{"formula": "h-boron nitride", "case": "vacancy–Mg defect pair (Va_N–Mg_B), at the measured lattice, charge +1, spin 1/2, about Cs symmetry, nucleus: B with 3 N at 1.42 to 1.47 Å, 1.42 Å from the atom with the most spin, mean of 2 alike", "xc": "DD-PBE0 on HSE06 geometries", "isotropic ¹¹B hyperfine coupling constant [MHz]": 1.93, "b(¹¹B) (A∥ = a + 2b) [MHz]": 4.70, "CQ(¹¹B) [MHz]": 3.66, "spin density integrated over the atom's Voronoi cell [electrons]": 0.013}
{"formula": "sodium and indium co-doped zinc blende ZnO, 8.33 at.% Na and 8.33 at.% In on the cation sublattice", "case": "cell and ions relaxed to zero stress, single Zn40Na4In4O48 SQS cell", "xc": "GGA-PBEsol", "remark": "not checked against measurements", "energy above the wurtzite phase [meV per formula unit]": 11.6}